First-principles data

The reaction P=O + HCl → P(Cl)-OH of one molecule with one P=O bond in borophosphosilicate glass with a 3:2:14 molar ratio of boron to phosphorus to silicon (model composition Si28B6P4O75) (at one 1.45 Å bond picked as typical, with the attacked P bonded to O at 1.45, O at 1.56, O at 1.56 and O at 1.58 Å, and the double bond's O to 1 P) was studied in PBE0-D3(BJ) on r²SCAN+rVV10 geometries (remark: not checked against measurements; the glass is a bond-switching model; includes a lasting rearrangement of the glass), where its pre-reaction complex (PRC) formation energy from the free gas molecule and the empty glass host equals -0.41 eV.
Within TASK on r²SCAN+rVV10 geometries, a slab of Pca2_1 Hf0.5Zr0.5O2(001) in contact on both sides with the (001) surface of short-circuited rhodium electrodes (8 cation planes thick, ordered alloy, fcc Rh strained to fit the film, abrupt single-domain model, polarization counted from cubic fluorite) (remark: the same calculation in HSE06 missed its lab check; the electrode is strained by up to 6.2%; an electrode reconstructed) is found to have a conduction-band offset from the electrode Fermi level (P away from the interface) of 2.54 eV, an EC − EF at the interface that the polarisation points towards of 3.27 eV, a hole SBH at the interface on the tail side of the polarization vector of 2.80 eV and a φBp at the interface where P points from the film into the electrode of 2.07 eV.
Within r²SCAN+rVV10, polar orthorhombic (Pca21) ZrO2 with Sc on 12.5% of the cation sites and compensating vacancies on 3.12% of the O sites ((001) film at -2% biaxial strain, one quasi-random Zr28Sc4O62 cell) (remark: the polar phase is strongly distorted) is found to have a mean Born charge of scandium of 3.96 e, a mean Born charge of zirconium of 5.34 e and a mean Born charge of oxygen of -2.67 e.
Within GGA-PBEsol, the band of the bend of CH bonded to two C and Ru (mixed with the C-C stretch of CH bonded to two C and Ru; the 2nd highest in wavenumber of 3 such; 3 modes per cell) at the reacting site before the step O-H* + O-Ru(EtCp)* → (O)2Ru* + EtCpH (earlier: Ru(EtCp)(dmpd) binds at O-H and loses dmpd as Hdmpd; dmpd = 2,4-dimethylpentadienyl) on amorphous SiO2 with 4.1 OH per nm² (1.5 nm² cell) (remark: such values missed their lab check in r2SCAN+rVV10; one small patch, and a learned potential made the glass) is found to have an intensity-weighted centroid of the harmonic frequencies of 1018 1/cm.